{"compound": "gas-phase reaction GaH2(OEt) → GaH2(OH) + C2H4", "method": "PBE0-D3(BJ)", "remark": "not checked against measurements", "single-step enthalpy barrier at 298 K [kJ mol⁻¹]": 256.4, "activation entropy ΔS‡ at T = 298 K and p = 1 bar for a single step [J/(mol K)]": 0}
{"compound": "the gas-phase reaction ZrBr4 + H2S → ZrBr3(SH) + HBr", "method": "CCSD(T)//PBE0-D3(BJ)", "remark": "not checked against measurements; the barrier from the reactants' complex may be much higher", "enthalpy of activation, ΔH‡, at T = 298 K for a single step, with separated reactants as the zero of enthalpy [kJ mol⁻¹]": 68.2}
{"compound": "the gas-phase oxidative addition Pt(CH2CHCH2)2 + HI → PtH(CH2CHCH2)2I", "method": "ωB97M-V//ωB97X-D3(BJ)", "remark": "this method missed its lab check on activation energies", "enthalpic barrier at 298 K from infinitely separated reactants along the singlet reaction path [kJ mol⁻¹]": 28.1}